First-principles data

Task: estimate the PBE0-D3(BJ) result for gaseous Hf(NHtBu)4.
Answer: molecular dipole moment 0.00 D, energy of the highest-lying occupied molecular orbital -6.05 eV, calculated HOMO/LUMO gap, ΔE<sub>H</sub>-L 5.69 eV, E<sub>ZPE</sub> 1441.9 kJ/mol, S⦵(298 K) 782 J/(mol K) and wavenumber of the strongest IR-active mode in the harmonic approximation 1252 1/cm

Task: estimate the scalar-relativistic r2SCAN result for the Mn–Kr pair (neutral atoms, isolated) (lowest state found, a positive value means Kr is the positive end of the dipole).
Answer: dipole moment at a separation of 0.6 Å 2.70 D, dipole moment at a separation of 0.7 Å 1.85 D, dipole moment at a separation of 0.8 Å 0.63 D, dipole moment at a separation of 0.9 Å 0.17 D, dipole moment at a separation of 1 Å 0.57 D and dipole moment at a separation of 1.1 Å -0.38 D

Task: estimate the PBE0-D3(BJ) result for gaseous CH3N(CH3)CHO.
Answer: μ 4.06 D, highest occupied molecular orbital (HOMO) level -7.15 eV, calculated energy gap between the HOMO and LUMO 6.83 eV, ZPVE 269.3 kJ/mol and standard absolute entropy, 298 K 317 J/(mol K)

Q: What does ωB97M-V without VV10//ωB97X-D3(BJ) give for gaseous MoCl3 (name: molybdenum trichloride)?
A: The electric dipole moment is 0.00 D.

Task: estimate the ωB97M-V without VV10//ωB97X-D3(BJ) result for gaseous HfF4(C2H4) (name: (ethylene)tetrafluorohafnium).
Answer: electric dipole moment 3.32 D

Q: What does PBE0-D3(BJ) give for gaseous ZnCl(SH)?
A: The molecular dipole moment is 1.18 D, the energy of the highest-lying occupied molecular orbital is -7.77 eV, the calculated HOMO/LUMO gap, ΔE<sub>H</sub>-L is 6.39 eV, the E<sub>ZPE</sub> is 26.4 kJ/mol, the S⦵(298 K) is 304 J/(mol K) and the wavenumber of the strongest IR-active mode in the harmonic approximation is 495 1/cm.

Q: What does PBE0-D3(BJ) give for gaseous In(OMe)?
A: The molecular dipole moment is 1.55 D, the energy of the highest-lying occupied molecular orbital is -6.70 eV, the calculated HOMO/LUMO gap, ΔE<sub>H</sub>-L is 5.36 eV, the E<sub>ZPE</sub> is 104.7 kJ/mol, the S⦵(298 K) is 306 J/(mol K) and the wavenumber of the strongest IR-active mode in the harmonic approximation is 1162 1/cm.

Q: What does ωB97M-V without VV10//ωB97X-D3(BJ) give for gaseous Mo(C2H4)(CO)3 (name: tricarbonyl(ethylene)molybdenum)?
A: The electric dipole moment is 4.88 D.

Q: What does PBE0-D3(BJ) give for gaseous Si(OMe)3(dmp) (dmp: 3-dimethylaminopropyl)?
A: The molecular dipole moment is 0.36 D, the energy of the highest-lying occupied molecular orbital is -6.11 eV, the calculated HOMO/LUMO gap, ΔE<sub>H</sub>-L is 5.91 eV, the E<sub>ZPE</sub> is 780.1 kJ/mol, the S⦵(298 K) is 573 J/(mol K) and the wavenumber of the strongest IR-active mode in the harmonic approximation is 1215 1/cm.

Task: estimate the scalar-relativistic r2SCAN result for an isolated pair of neutral Ni and Xe atoms (lowest electronic state found, positive if the Xe end is positive).
Answer: dipole moment at a separation of 0.7 Å -2.61 D, dipole moment at a separation of 0.8 Å 0.14 D, dipole moment at a separation of 0.9 Å 1.54 D, dipole moment at a separation of 1 Å 1.13 D, dipole moment at a separation of 1.1 Å 0.09 D and dipole moment at a separation of 1.2 Å -0.81 D

Task: estimate the PBE0-D3(BJ) result for gaseous AuMe(NH3).
Answer: molecular dipole moment 5.61 D, energy of the highest-lying occupied molecular orbital -6.26 eV, calculated HOMO/LUMO gap, ΔE<sub>H</sub>-L 5.38 eV, E<sub>ZPE</sub> 195.6 kJ/mol, S⦵(298 K) 316 J/(mol K) and wavenumber of the strongest IR-active mode in the harmonic approximation 1192 1/cm

Task: estimate the PBE0-D3(BJ) result for gaseous AsH2(hmds) (hmds: bis(trimethylsilyl)amido).
Answer: molecular dipole moment 0.34 D, energy of the highest-lying occupied molecular orbital -6.85 eV, calculated HOMO/LUMO gap, ΔE<sub>H</sub>-L 6.48 eV, E<sub>ZPE</sub> 643.6 kJ/mol, S⦵(298 K) 561 J/(mol K) and wavenumber of the strongest IR-active mode in the harmonic approximation 902 1/cm

Q: What does ωB97M-V without VV10//ωB97X-D3(BJ) give for gaseous RhCl(NH2) (name: amidochlororhodium) (remark: a ground state's spin is unsure)?
A: The electric dipole moment is 3.38 D.

Task: estimate the ωB97M-V without VV10//ωB97X-D3(BJ) result for gaseous Bi(OMe)3 (name: trimethoxobismuth).
Answer: electric dipole moment 0.60 D

Q: What does PBE0-D3(BJ) give for gaseous MoH2Cp2?
A: The μ is 1.26 D, the highest occupied molecular orbital (HOMO) level is -4.93 eV, the calculated energy gap between the HOMO and LUMO is 4.60 eV, the ZPVE is 487.4 kJ/mol and the standard absolute entropy, 298 K is 386 J/(mol K).

Task: estimate the ωB97M-V without VV10//ωB97X-D3(BJ) result for gaseous SOF (name: fluorooxosulfur).
Answer: electric dipole moment 1.75 D